Calculated properties

## aqueous cleavage of the Si-O bond of Si(OH)3-OB(OH)2 (a cluster model of borosilicate glass) by F⁻ with NH4⁺, reactants plus 3 explicit H2O, preformed etchant complex conc. 1 M, associative mechanism
ωB97M-V/SMD//B3LYP-D4 results
remark: this method missed its lab check
gas-phase electronic term ΔE‡_gas of the Gibbs energy of activation at 25 °C: -14.5 kJ/mol
implicit solvation term in ΔG‡ (25 °C): -13.9 kJ/mol
ZPE correction to the activation free energy at 25 °C: 16.7 kJ/mol
ΔH‡_thermal (25 °C, excl. ZPE): -4.7 kJ/mol
entropic contribution (−TΔS‡) to the Gibbs free energy of activation at 25 °C: 64.9 kJ/mol

## Si-N bond-breaking reaction in wet etching of silicon nitride (modeled as a Si(OH)F₂-NHSiH₃ cluster) by aqueous HF₂⁻ with NH₄⁺, reactants plus 3 explicit H2O, preformed etchant complex conc. 1 M, associative mechanism
ωB97M-V/SMD//B3LYP-D4 results
remark: this method missed its lab check; ωB97M-V's Si-N barriers are far below those from measured etch rates
gas-phase electronic term ΔE‡_gas of the Gibbs energy of activation at 25 °C: -16.4 kJ/mol
implicit solvation term in ΔG‡ (25 °C): -24.9 kJ/mol
ZPE correction to the activation free energy at 25 °C: 12.2 kJ/mol
ΔH‡_thermal (25 °C, excl. ZPE): -1.2 kJ/mol
entropic contribution (−TΔS‡) to the Gibbs free energy of activation at 25 °C: 57.1 kJ/mol

## silicon nitride wet-etch step in which water, aided by H₃PO₄, cleaves the Si-N bond of the model cluster Si(NH₂)₂F-N(SiH₃)₂ in aqueous solution, 3 additional explicit water molecules, 1 M etchant, associative mechanism
ωB97M-V/SMD//B3LYP-D4 results
remark: this method missed its lab check; probably overstates the barrier, as another protonated group would leave first; counts from a minimum that may not be reached; ωB97M-V's Si-N barriers are far below those from measured etch rates
gas-phase electronic term ΔE‡_gas of the Gibbs energy of activation at 25 °C: 225.7 kJ/mol
implicit solvation term in ΔG‡ (25 °C): -174.2 kJ/mol
ZPE correction to the activation free energy at 25 °C: -11.4 kJ/mol
ΔH‡_thermal (25 °C, excl. ZPE): 0.1 kJ/mol
entropic contribution (−TΔS‡) to the Gibbs free energy of activation at 25 °C: -1.2 kJ/mol

## acetic-acid cleavage of the Si–N bond in SiF₃–NHSiH₃ (Si3N4 cluster model) in aqueous solution, 3 additional explicit water molecules, 1 M etchant, associative mechanism
ωB97M-V/SMD//B3LYP-D4 results
remark: this method missed its lab check; another of the molecules may react from a side branch more easily; ωB97M-V's Si-N barriers are far below those from measured etch rates
gas-phase electronic term ΔE‡_gas of the Gibbs energy of activation at 25 °C: 74.9 kJ/mol
implicit solvation term in ΔG‡ (25 °C): -14.8 kJ/mol
ΔH‡_thermal (25 °C, excl. ZPE): 0.4 kJ/mol
entropic contribution (−TΔS‡) to the Gibbs free energy of activation at 25 °C: -3.5 kJ/mol